Simulation summary

NbO16Rh3Sr8 [I-42m] was studied in r²SCAN, where its PDOS(E_F) of strontium 4d orbitals per eV per atom of Sr equals 0.024, its PDOS(E_F) of rhodium 4d orbitals per eV per atom of Rh equals 1.20, its PDOS(E_F) of niobium 4d orbitals per eV per atom of Nb equals 0.013 and its PDOS(E_F) of oxygen 2p orbitals per eV per atom of O equals 0.15.
CsKCa2As2 [P4mm] was studied in r2SCAN+rVV10, where its shortest Ca–As bond length equals 2.94 Å, its shortest K–As bond length equals 3.51 Å and its shortest Cs–As bond length equals 3.52 Å.
Sr3CaN2I2 [Cm] was studied in r2SCAN + spin-orbit coupling, where its electronic band gap at the r2SCAN+SOC level equals 2.32 eV.
BaNiSb2 [Cmcm] was studied in r2SCAN+rVV10, where its density of states at the Fermi energy equals 0.35 per eV per atom.
Within r²SCAN, AgTi3Zn4 [Pmmm] is found to have a density of states at the Fermi energy of 0.57 per eV per atom.
Within r2SCAN+rVV10, BaPb2SnS4 [Imma] is found to have a shortest Pb–S bond length of 2.96 Å, a shortest Sn–S bond length of 2.97 Å and a shortest Ba–S bond length of 3.06 Å.
Within HSE, AsFeNi2O6 [R3] is found to have a computed smallest direct gap of 3.09 eV.
Bi2CaO6Rh [P2_1/c] was studied in r²SCAN, where its EFG V_zz (Ca) equals -3.67 ×10²¹ V/m², its EFG asymmetry (Ca) equals 0.49, its magnitude of the Ca quadrupole coupling constant equals 3.62 MHz, its Ca NQR frequency ν_NQR (highest line) equals 0.756 MHz, its EFG V_zz (Bi) equals -20.7 ×10²¹ V/m² and its EFG asymmetry (Bi) equals 0.92.
FeOSeSr [Pnma] was studied in r²SCAN, where its CBM effective mass equals 2.70 m₀.
CeLi2NaSb2 [P-3m1] was studied in r²SCAN, where its ΔH_f equals -0.97 eV atom⁻¹.
Within r2SCAN+rVV10, Bi2Br9Cs2Rb [P321] is found to have a n(Cs 5p) per atom summed over filled states of 6.0, a mean energy of the filled cesium 5p states measured from the valence band edge of -7.06 eV, a n(Rb 4p) per atom summed over filled states of 6.0, a mean energy of the filled rubidium 4p states measured from the valence band edge of -9.92 eV, a n(Bi 6s) per atom summed over filled states of 2.0 and a mean energy of the filled bismuth 6s states measured from the valence band edge of -9.46 eV.
Within r2SCAN+U, SrCaFeNbO6 [F-43m] is found to have a largest on-site spin moment (sphere-integrated) of 4.00 μ_B.
Br6InKTl2 [R-3] was studied in r2SCAN+rVV10, where its EFG V_zz (K) equals 1.25 ×10²¹ V/m², its EFG asymmetry (K) equals 0.00, its magnitude of the K quadrupole coupling constant equals 1.82 MHz, its K NQR frequency ν_NQR (highest line) equals 0.912 MHz, its EFG V_zz (Tl) equals 3.45 ×10²¹ V/m² and its EFG asymmetry (Tl) equals 0.00.
Within r2SCAN+U, MoO5Ta [C2/c] is found to have a shear modulus G of 92.1 GPa, a modulus of elasticity of 240 GPa, a Poisson ratio of 0.31, a theoretical density of 6.98 g/cm3, a B of 197 GPa and a universal anisotropy of 3.7.
Within r2SCAN+rVV10, Nb2PdTe5 [C2/m] is found to have an average atomic basin volume of palladium from Bader analysis of 20.1 Å³, an average atomic basin volume of niobium from Bader analysis of 15.5 Å³ and an average atomic basin volume of tellurium from Bader analysis of 30.8 Å³.
Within r²SCAN, N6Ta3Y [P2_1/m] is found to have an energy offset between the first and second valence bands of 0.01 eV.
Within r2SCAN+rVV10, C16H17ClO6 [C2] is found to have an EFG V_zz (Cl) of 35.2 ×10²¹ V/m², an EFG asymmetry (Cl) of 0.03, a magnitude of the Cl quadrupole coupling constant of 69.5 MHz and a Cl NQR frequency ν_NQR (highest line) of 34.8 MHz.
AgBrCl3Fe [P1] was studied in r2SCAN+U+rVV10 shifted to the HSE06 gap, where its RI (long-wavelength limit) equals 1.94, its ion-clamped dielectric constant equals 3.78, its n at 589 nm equals 2.08, its birefringence in the long-wavelength limit equals 0.061, its Δn at 589 nm equals 0.107 and its V_d equals 6.4.
AgMgO6Se2 [C2/m] was studied in HSE, where its computed electronic band gap equals 2.11 eV.
AsBaPPd2 [I4/mmm] was studied in r²SCAN, where its volume-normalized absorption cross section of a small nanosphere in water (400–700 nm) equals 21 μm²/μm³ and its volume-normalized absorption cross section of a small nanosphere in water (700–1350 nm) equals 10 μm²/μm³.
Pd2PtGa2 [Cmc21] was studied in r²SCAN, where its CIELAB lightness equals 77, its CIELAB red-green coordinate a* equals 2, its CIELAB b* equals 0.00 and its chroma C* equals 2.
AuBaSr [P3m1] was studied in r2SCAN+rVV10, where its CIELAB lightness equals 85, its CIELAB red-green coordinate a* equals 2, its CIELAB b* equals 3 and its chroma C* equals 3.
Within r²SCAN, Hf3Fe2Rh [P4/mmm] is found to have a DOS(E_F) (with SOC) of 0.45 per eV per atom and an atomisation energy per atom including spin-orbit effects of 5.85 eV atom⁻¹.
C5H6ClNO5 [P-1] was studied in r2SCAN+rVV10 shifted to the HSE06 gap, where its RI (long-wavelength limit) equals 1.72, its ion-clamped dielectric constant equals 2.96, its n at 589 nm equals 1.76, its birefringence in the long-wavelength limit equals 0.326, its Δn at 589 nm equals 0.374 and its V_d equals 24.